Calculated properties

compound & symmetry & case & theory & result \\
\hline
C11H24Cl6Ga2Te2 & P-1 & at 1 GPa & HSE06+D3 & longest distance from C to its first shell of neighbours 1.517 Å; change in volume -9.214 % \\
C10H10Br2N2 & P-1 & - & rVV10 & longest distance from C to its first shell of neighbours 1.479 Å \\
C$_5$FeO$_5$ & No. 15 & pressurized to 3 GPa & r2SCAN+D3(BJ) & longest distance from C to its first shell of neighbours 1.144 Å; change in volume -14.65 % \\
Nb$_2$Ta$_2$C$_5$ & No. 8 & +1.2% biaxial strain parallel to (001) & r2SCAN & longest distance from C to its first shell of neighbours 2.344 Å; strain normal to the (001) plane -0.783 % \\
C$_6$H$_8$O$_5$ & No. 13 & pressurized to 2 GPa & HSE06+D3 & longest distance from C to its first shell of neighbours 1.388 Å; change in volume -8.005 % \\
Cr$_2$Mo$_2$C$_3$ & No. 12 & uniaxially strained by +1.5% along [010] & r2SCAN & longest distance from C to its first shell of neighbours 2.192 Å; mean transverse strain -0.397 % \\
NbZrCN & No. 51 & - & r2SCAN & longest distance from C to its first shell of neighbours 2.312 Å \\
C$_{10}$H$_{18}$Br$_2$N$_4$S$_2$Sn & No. 2 & pressurized to 3 GPa & r2SCAN+D3(BJ) & longest distance from C to its first shell of neighbours 1.347 Å; change in volume -14.55 % \\
CS$_2$ & No. 64 & - & HSE06+D3 & longest distance from C to its first shell of neighbours 1.542 Å \\
C$_6$Br$_6$ & No. 14 & +0.75% biaxial strain parallel to (100) & HSE06+D3 & longest distance from C to its first shell of neighbours 1.398 Å; strain normal to the (100) plane -0.534 % \\
C$_6$H$_6$N$_2$O$_2$Te & No. 2 & pressurized to 1 GPa & r2SCAN+D3(BJ) & longest distance from C to its first shell of neighbours 1.461 Å; change in volume -6.886 % \\
C$_{18}$H$_{14}$O$_2$Se$_2$ & No. 2 & +3% biaxial strain parallel to (001) & HSE06+D3 & longest distance from C to its first shell of neighbours 1.425 Å; strain normal to the (001) plane -3.250 % \\
C2Cl4N3P & Cmcm & +0.75% biaxial strain in the (010) plane & HSE06+D3 & longest distance from C to its first shell of neighbours 1.332 Å; strain normal to the (010) plane -0.499 % \\
C8H10N2 & P21/c & at 8 GPa & r2SCAN+D3(BJ) & longest distance from C to its first shell of neighbours 1.152 Å; change in volume -22.66 % \\
C$_6$H$_{12}$ & No. 14 & pressurized to 3 GPa & HSE06+D3 & longest distance from C to its first shell of neighbours 1.094 Å; change in volume -16.28 % \\
C$_5$H$_4$N$_2$O$_3$Se$_2$ & No. 2 & pressurized to 3 GPa & HSE06+D3 & longest distance from C to its first shell of neighbours 1.492 Å; change in volume -13.53 % \\
C$_8$O$_4$Se$_2$ & No. 58 & pressurized to 2 GPa & r2SCAN+D3(BJ) & longest distance from C to its first shell of neighbours 1.493 Å; change in volume -9.867 % \\
C$_6$H$_4$S$_4$ & No. 2 & pressurized to 2 GPa & r2SCAN+D3(BJ) & longest distance from C to its first shell of neighbours 1.350 Å; change in volume -11.00 % \\
C$_{20}$H$_{16}$ & No. 2 & - & HSE06+D3 & longest distance from C to its first shell of neighbours 1.502 Å \\
C6H4BrNO3 & P21/c & at 2 GPa & HSE06+D3 & longest distance from C to its first shell of neighbours 1.402 Å; change in volume -12.43 % \\
C$_2$H$_6$N$_{10}$S$_2$ & No. 2 & - & HSE06+D3 & longest distance from C to its first shell of neighbours 1.445 Å \\
C6H4N2Se & P21/c & at 6 GPa & r2SCAN+D3(BJ) & longest distance from C to its first shell of neighbours 1.382 Å; change in volume -19.93 % \\
C$_5$FeSe$_5$ & No. 15 & +2% biaxial strain parallel to (100) & r2SCAN+rVV10 & longest distance from C to its first shell of neighbours 1.787 Å \\
Ti$_8$C$_2$N$_3$ & No. 12 & pressurized to 6 GPa & r2SCAN & longest distance from C to its first shell of neighbours 2.114 Å; change in volume -2.901 % \\